Simulation summary

tetragonal NaAlSiO4 (space group #82)
functional: SevenNet-l3i5 (machine-learned potential)
formation energy: -2.75 eV per atom
lab value: NaAlSiO4 (nepheline, P63): formation enthalpy -497 kcal/mol, or -3.079 eV/atom (298 K)

RuBi2 (space group Pnnm)
functional: DFT-HSE06
formation energy: -0.04 eV per atom

triclinic C7H6N4S3 (space group #2)
functional: PET-MAD-S 1.6+D3(BJ) (machine-learned potential)
formation energy: 0.08 eV per atom

monoclinic ordered In0.5Al1.5S0.5Te2.5 (space group #8)
functional: optB88-vdW
formation energy: -0.55 eV per atom

Be2STe (space group I-42d)
functional: r2SCAN+rVV10
formation energy: -0.81 eV per atom

orthorhombic ordered Hg0.2Zn0.8S0.6Se0.4 (space group #44)
functional: WC
remark: doubtful: it includes the strain energy of another functional's geometry
formation energy: -0.63 eV per atom

monoclinic Fe2Pt3Ni2 (space group #8)
functional: DFT-r2SCAN
remark: doubtful: it includes the strain energy of another functional's geometry
formation energy: -0.15 eV per atom

Mg4Mn3S6Se (space group R3m)
functional: DFT-r2SCAN
formation energy: -1.37 eV per atom

orthorhombic Zr2BC (space group #63)
functional: DFT-PBEsol
formation energy: -0.86 eV per atom

monoclinic BaBi2 (space group #12)
functional: DFT-PBEsol
formation energy: -0.63 eV per atom

In2Al2P3Sb (space group R3m)
functional: DFT-PBEsol
formation energy: -0.23 eV per atom

monoclinic Ti3Pt5 (space group #10)
functional: DFT-PBEsol
formation energy: -0.89 eV per atom

2H-WSSe
functional: optB88-vdW
remark: doubtful: it includes the strain energy of another functional's geometry
formation energy: -0.78 eV per atom

monoclinic Fe4Pt3Pd2 (space group #12)
functional: DFT-HSE06
remark: doubtful: it includes the strain energy of another functional's geometry
formation energy: -0.43 eV per atom

trigonal PtAlNi (space group #156)
functional: DFT-HSE06
formation energy: -0.43 eV per atom

tetragonal Mn3Al4 (space group #139)
functional: PET-OMat-S (machine-learned potential)
formation energy: -0.23 eV per atom

Sr2ZrTiO6 (space group Fm-3m)
functional: DFT-HSE06
formation energy: -3.33 eV per atom

orthorhombic BeHgPbSe4 (space group #40)
functional: DFT-PBEsol
formation energy: -0.25 eV per atom

tetragonal Ir8CuAg (space group #83)
functional: DFT-HSE06
remark: doubtful: it includes the strain energy of another functional's geometry
formation energy: 0.20 eV per atom

trigonal Ti3VS6Se2 (space group #156)
functional: rVV10
formation energy: -1.12 eV per atom

Cs2RhBr5 (space group P4/mmm)
functional: DFT-PBEsol
formation energy: -1.25 eV per atom

orthorhombic MgPb2 (space group #62)
functional: DFT-HSE06
formation energy: -0.03 eV per atom

orthorhombic Fe3Ni (space group #71)
functional: DFT-PBEsol
formation energy: 0.05 eV per atom

orthorhombic Cu2TlBSe4 (space group #40)
functional: DFT-PBEsol
formation energy: -0.10 eV per atom

orthorhombic Hf2Ga3 (space group #63)
functional: DFT-r2SCAN
remark: doubtful: it includes the strain energy of another functional's geometry
formation energy: -0.45 eV per atom

monoclinic SnIBr2 (space group #12)
functional: r2SCAN+D3(BJ)
formation energy: -0.83 eV per atom

orthorhombic NiPdSi2 (space group #26)
functional: DFT-PBEsol
formation energy: -0.60 eV per atom

tetragonal Si2ZrGeO8 (space group #121)
functional: DFT (LDA)
remark: doubtful: it includes the strain energy of another functional's geometry
formation energy: -2.65 eV per atom

orthorhombic YSc3In2N6 (space group #38)
functional: DFT-PBEsol
formation energy: -1.25 eV per atom

trigonal ScBi3Sb2S9 (space group #156)
functional: vdW-DF-C09
remark: doubtful: it includes the strain energy of another functional's geometry
formation energy: -0.82 eV per atom

monoclinic TaMo3S7Se (space group #8)
functional: rVV10
formation energy: -0.96 eV per atom

LiI (space group P63/mmc)
functional: RPA@r2SCAN
remark: doubtful: it includes the strain energy of another functional's geometry
formation energy: -1.54 eV per atom
lab value: LiI (NaCl type, Fm-3m): formation enthalpy -64.6 kcal/mol (298 K)